First-principles data

Q: What does rev-vdW-DF2 give for 1T-titanium diselenide?
A: The magnetic moment per atom is 0.0 μ_B/atom.

Task: estimate the r2SCAN result for YGaSe2 (R-3m).
Answer: magnetic moment per atom 0.0 μ_B/atom

Q: What does r2SCAN give for copper thiophosphate (P$\bar{4}$3m, #215)?
A: The magnetic moment per atom is 0.0 μ_B/atom.

Q: What does r2SCAN+rVV10 give for Hg$_3$PCl$_3$ (R$\bar{3}$m, #166)?
A: The magnetic moment per atom is 0.0 μ_B/atom.

Task: estimate the r2SCAN result for ZnAl2S4 (P21).
Answer: magnetic moment per atom 0.0 μ_B/atom

Q: What does r2SCAN+rVV10 give for Rb$_6$Sr$_3$P$_4$S$_{16}$ (I$\bar{4}$c2, #120)?
A: The magnetic moment per atom is 0.0 μ_B/atom.

Q: What does vdW-DF3-opt2 give for La$_2$TeBr$_2$ (R$\bar{3}$m, #166)?
A: The magnetic moment per atom is 0.0 μ_B/atom.

Q: What does r2SCAN give for Li$_3$Te$_2$ (P4/nmm, #129)?
A: The magnetic moment per atom is 0.0 μ_B/atom.

Task: estimate the r2SCAN result for Rb2Ge2O3 (I213).
Answer: magnetic moment per atom 0.0 μ_B/atom

Task: estimate the r2SCAN result for Zr2HgBiN (P-3m1).
Answer: magnetic moment per atom 0.0 μ_B/atom

Task: estimate the r2SCAN result for AcRuGe2 (Cmcm).
Answer: magnetic moment per atom 0.0 μ_B/atom

Q: What does PBE give for SrAg$_2$Si$_2$ (I4/mmm, #139)?
A: The magnetic moment per atom is 0.0 μ_B/atom.